Simulation summary

We ran DFT (r2SCAN) on interstitial oxygen in MgO (Fm-3m) (charge 0) and found that its O Bader charge averaged over 4 atoms located 3.0 Å from the center of the defect is -1.67 e and its O Bader charge averaged over 3 atoms located 3.7 Å from the center of the defect is -1.66 e.
When a two-atom system of uncharged Al and Mn in free space (lowest electronic state found, relative to the separate atoms) is calculated with scalar-relativistic CCSD(T) (remark: not checked against measurements), the interaction potential at an internuclear distance of 0.15 Å is 11079.1 eV, the interaction potential at an internuclear distance of 0.2 Å is 6324.4 eV, the interaction potential at an internuclear distance of 0.25 Å is 4014.2 eV, the interaction potential at an internuclear distance of 0.3 Å is 2704.5 eV, the interaction potential at an internuclear distance of 0.35 Å is 1826.0 eV and the interaction potential at an internuclear distance of 0.4 Å is 1267.9 eV.
We ran r²SCAN-D4//ωB97X-D3(BJ) on gaseous PFBr (name: bromofluorophosphorus) (remark: not checked against measurements) and found that its IP_vert is 8.84 eV, its IE_ad is 8.70 eV, its EA_v is 0.91 eV, its adiabatic electron affinity Eea is 1.15 eV and its E(neutral) − E(anion) at the anion's equilibrium geometry is 1.32 eV.
We ran r²SCAN+rVV10 on a Si atom (bonded to H and 3 C) of gaseous trimethylsilane (SiHMe3) (isolated molecule) and found that its length of the Si–H bond is 1.49 Å and its length of the Si–C bond is 1.87 Å.